DFT results

Formula & Symmetry & Theory & Remark & Result \\
\hline
Y2AgSi3 & Imm2 & DFT-r2SCAN & - & colour CIELAB (L*) 74; colour CIELAB (a*) 1; colour CIELAB (b*) -1; colour CIELAB (C*) 1 \\
Pd6CuAl & P4/mmm & DFT-r2SCAN & - & states at the Fermi level 0.92 per eV per atom \\
Cu$_2$NiSnSe$_4$ (CNTSe) & #1 & DFT-r2SCAN & - & electron mass (at 7° from the normal to the ac plane) 3.0 m_e; electron mass (at 7° from a) 4.2 m_e; electron mass (at 6° from the normal to the ab plane) 5.5 m_e \\
RhVO$_4$ (rhodium vanadate) & #65 & DFT-r2SCAN & - & mean interband ε2 from 800 to 2500 nm 9.8 \\
lithium calcium germanide (LiCaGe$_2$) & #62 & DFT-r2SCAN & - & permittivity at 633 nm (ε1) 8.4; permittivity at 633 nm (ε2) 8.0 \\
iron cobalt silicide (FeCoSi$_2$) & #8 & DFT-r2SCAN & - & magnetic moment 0.00 μB per atom \\
Nb2FeRuAs2 & Pm & DFT-r2SCAN & - & computed least direct gap 0.55 eV \\
cobalt tantalum sulfide (Co$_2$TaS$_3$) & #11 & r2SCAN+rVV10 & - & mean Bader charge (Co) 0.42 e; mean Bader charge (Ta) 1.78 e; mean Bader charge (S) -0.87 e \\
intermetallic YZr$_2$ & #63 & DFT-r2SCAN & metallic, and in good metals electrons carry most of the heat & bulk over shear modulus 2.00; longitudinal sound speed 4.48 km/s; transverse sound speed 2.45 km/s; mean sound speed 2.74 km/s; Debye temperature 274 K; minimum lattice thermal conductivity 0.59 W/(m K) \\
yttrium palladium silicide (Y$_4$Pd$_3$Si) & #25 & DFT-r2SCAN & - & elastic constant (C11) 113 GPa; elastic constant (C12) 76.5 GPa; elastic constant (C13) 65.1 GPa; elastic constant (C22) 119 GPa; elastic constant (C23) 79.1 GPa; elastic constant (C33) 125 GPa \\
Li2CaTa2O7 & Cmcm & r2SCAN shifted to the HSE06 gap & - & onset of direct absorption at 1 per μm 4.52 eV; computed onset above band gap 0.38 eV; onset of direct absorption at 10 per μm 5.29 eV; direct absorption at 589 nm 0.00 per μm; efficiency of an ideal solar cell 0.5 μm thick by direct absorption 0.0 % \\
barium gadolinium cobalt oxide (Ba$_5$Gd$_8$Co$_4$O$_{21}$) & #87 & r2SCAN+U & - & mean spins with what they induce (Co) 3 μB \\
IrP$_2$O$_7$ & #2 & DFT-r2SCAN & - & electron effective mass 16.00 electron masses \\
intermetallic NbIr$_3$Ga$_2$ & #123 & DFT-r2SCAN & - & formation energy -0.57 eV per atom \\
lithium ruthenium bromide (Li$_2$RuBr$_6$) & #162 & DFT-HSE06 & - & computed least direct gap 1.50 eV \\
barium silver zirconium fluoride (BaAg$_2$ZrF$_8$) & #10 & DFT-r2SCAN & - & elastic constant (C44) 9.5 GPa; elastic constant (C55) 12.8 GPa; elastic constant (C66) 13.2 GPa; elastic constant (C15) -7.9 GPa; elastic constant (C25) -7.1 GPa; elastic constant (C35) -13.0 GPa \\
radium strontium chloride (RaSr$_3$Cl$_8$) & #139 & r2SCAN+rVV10 & - & field gradient Vzz (Ra) 0.014 ×10²¹ V/m²; field gradient's asymmetry (Ra) 0.00; field gradient Vzz (Cl) -1.49 ×10²¹ V/m²; field gradient's asymmetry (Cl) 0.19; quadrupole coupling size (Cl) 2.94 MHz; highest NQR line (Cl) 1.48 MHz \\
Ca$_3$SeS$_2$ & #71 & DFT-r2SCAN & - & electron effective mass 0.42 electron masses \\
SrCaIrGa & R3m & r2SCAN+rVV10 & - & interband ε2 (0.5 eV) 99; interband ε2 (0.75 eV) 40; interband ε2 (1 eV) 15; interband ε2 (1.25 eV) 8.0; interband ε2 (1.5 eV) 5.7; interband ε2 (2 eV) 11 \\
K2SnTeSe2 & P-1 & r2SCAN+rVV10 & - & mean Bader basin volume (K) 22.9 Å³; mean Bader basin volume (Sn) 23.3 Å³; mean Bader basin volume (Te) 46.0 Å³; mean Bader basin volume (Se) 45.8 Å³ \\
platinum aluminum silicide (PtAl$_6$Si$_2$) & #189 & DFT-r2SCAN & - & volume 16.1 Å³ per atom \\
aluminum titanium tungsten oxide (AlTiW$_2$O$_8$) & #2 & r2SCAN+U & - & hole mass (at 5° from a) 5.5 m_e; hole mass (at 19° from the normal to the ac plane) 36 m_e; hole mass (at 20° from c) 39 m_e \\
intermetallic Li$_2$CeAgBi$_2$ & #164 & r2SCAN shifted to the HSE06 gap & - & refractive index at long wavelengths 4.58; electronic permittivity 21.0; refractive index at 589 nm 3.93; birefringence at long wavelengths 0.004; birefringence at 589 nm 0.768; onset of direct absorption at 1 per μm 0.72 eV \\
lead nickel osmium oxide (PbNiOsO$_6$) & #149 & DFT-HSE06 & - & computed least direct gap 0.61 eV \\